formula; method; remark; result
B1 NaI (100) covered by hexagonal Ti (0001), fit 2; r2SCAN+rVV10 with HSE06 band edges; this method failed a lab check: a barrier's change between two metals on one substrate; "n-type Schottky barrier 0.707 eV; p-type Schottky barrier 3.76 eV"
monoclinic ScTaO₄ (010) covered by fcc Ni (100); r2SCAN+rVV10 with HSE06 band edges; this method failed a lab check: a barrier's change between two metals on one substrate; "n-type Schottky barrier 1.62 eV; p-type Schottky barrier 4.17 eV"
trigonal MgO₂H₂ (0001) covered by face-centered cubic Pt (111); r2SCAN+rVV10 with HSE06 band edges; this method failed a lab check: a barrier's change between two metals on one substrate; "n-type Schottky barrier 5.58 eV; p-type Schottky barrier 0.963 eV"
hexagonal MoSe₂ (0001) covered by hexagonal Ti (0001); r2SCAN+rVV10 with HSE06 band edges; this method failed a lab check: a barrier's change between two metals on one substrate; "n-type Schottky barrier 0.699 eV; p-type Schottky barrier 0.703 eV"
TiN (001) on a BeAl₂O₄ (100) substrate; r2SCAN+rVV10 with HSE06 band edges; -; n-type Schottky barrier 4.52 eV
Ir(001) on LaAlO3(11−20) (rhombohedral perovskite structure); r2SCAN+rVV10 with HSE06 band edges; -; n-type Schottky barrier 2.01 eV
orthorhombic CaTiO₃ (010) covered by tetragonal TaAs (001); r2SCAN+rVV10 with HSE06 band edges; this method failed a lab check: a barrier's change between two metals on one substrate; "n-type Schottky barrier 0.367 eV; p-type Schottky barrier 3.56 eV"
rhombohedral ScAlCO (101̄1) covered by cubic VN (100); r2SCAN+rVV10 with HSE06 band edges; this method failed a lab check: a barrier's change between two metals on one substrate; "n-type Schottky barrier 0.340 eV; p-type Schottky barrier 0.829 eV"
NbS₂–1L α-In₂Se₃ (tetrahedral In down) interface; r2SCAN+rVV10 with HSE06 band edges; this method failed a lab check: a barrier's change between two contacts, against spectra; "n-type Schottky barrier 1.34 eV; p-type Schottky barrier 0.198 eV"
P63/mmc Ti3Al(0001) on P4/nmm NdOCl(001); r2SCAN+rVV10 with HSE06 band edges; "this method failed a lab check: a barrier's change between two metals on one substrate; 4f levels left out"; "n-type Schottky barrier 1.63 eV; p-type Schottky barrier 4.31 eV"
Ho on CdS(0001); r2SCAN with HSE06 band edges; "this method failed a lab check: a barrier's change between two contacts on one III–V crystal; this method failed a lab check: a barrier's change between two nitrides or other such compounds on Si or Ge; 4f levels left out"; "n-type Schottky barrier -0.458 eV; p-type Schottky barrier 2.62 eV"
Pt (111) on a TiO2-terminated SrTiO₃ (001) substrate; r2SCAN+rVV10 with HSE06 band edges; -; n-type Schottky barrier 0.884 eV
hexagonal Na₃Sb (0001) covered by tetragonal TaO₂ (110); r2SCAN+rVV10 with HSE06 band edges; this method failed a lab check: a barrier's change between two metals on one substrate; "n-type Schottky barrier 0.752 eV; p-type Schottky barrier 0.135 eV"
orthorhombic AlGaN₂ (010) [wurtzite (10-10)] covered by orthorhombic Pd₃B (010), fit 4; r2SCAN+rVV10 with HSE06 band edges; this method failed a lab check: a barrier's change between two metals on one substrate; "n-type Schottky barrier 2.46 eV; p-type Schottky barrier 1.93 eV"
cubic ZnS (110) covered by face-centered cubic Rh (110); r2SCAN+rVV10 with HSE06 band edges; this method failed a lab check: a barrier's change between two metals on one substrate; "n-type Schottky barrier 1.54 eV; p-type Schottky barrier 1.87 eV"
TaN (100)–1L antimonene interface; r2SCAN+rVV10 with HSE06 band edges; "the sheet didn't stay whole; this method failed a lab check: a barrier's change between two contacts, against spectra"; "n-type Schottky barrier 0.825 eV; p-type Schottky barrier 0.644 eV"